formula; system; functional; remark; log10 of the net rate per site in s⁻¹ at 150 °C, ignoring competing reactions; log10 of the net rate per site in s⁻¹ at 250 °C, ignoring competing reactions; log10 of the net rate per site in s⁻¹ at 350 °C, ignoring competing reactions
OH-terminated amorphous SiO₂ (4.1 OH nm⁻²); "reaction Ru(C6H6)(chd) → Ru(C6H6)* + chd (Ru(C6H6)(chd) = (benzene)(1,3-cyclohexadiene)ruthenium) at a full inhibitor layer of (dimethylamino)trimethylsilane (bound by SiMe3(NMe2) + H* → SiC3H9* + C2H7N; 2.8 per nm²), less one molecule per cell,, 1.45 nm² cell, gas at 10 Pa"; transition-state theory on r2SCAN+rVV10; "not checked against measurements; no saddle was found; one patch of a glass that a learned potential made; the products lie above the transition state; the slab has a lower form; with estimated vibrations"; -33.0; -25.9; -21.1